Simulation summary

near-interfacial V_O in an amorphous HfO2/InGa3Zn2O8 bilayer, both layers amorphous, distance to interface 2 = 2.0 Å, in a-HfO2, Hf coordination number 3 / HISS (remark: one site in one model; one charge is only metastable; not converged with the cell's size; a lower structure may be missing; the same calculation in HSE06 missed its lab check) / trap energy E_T − E_V for the +2/+1 transition, with respect to the a-InGa3Zn2O8 valence band: 4.53 eV
near-interfacial O_i defect in an a-Al2O3/a-InGa3Zn2O8 stack, 0.9 Å into the amorphous InGa3Zn2O8 from interface 2, bonded to 1 Al + 1 Ga + 1 O at charge +2, bonded to 1 Ga + 1 In + 1 Zn at charge -2 / hybrid DFT (HSE06) (remark: one site in one model; includes a wider rearrangement of the stack; the defect moves or rebonds away from this site; not converged with the cell's size; its depth differs with its charge; this method missed its lab check) / trap energy E_T − E_V for the 0/-2 transition, with respect to the a-InGa3Zn2O8 valence band: 1.58 eV / E_C − E_t (0/-2, a-InGa3Zn2O8): 1.28 eV / trap energy E_T − E_V for the 0/-2 transition, with respect to the a-Al2O3 valence band: 1.20 eV / E_C − E_t (0/-2, a-Al2O3): 4.24 eV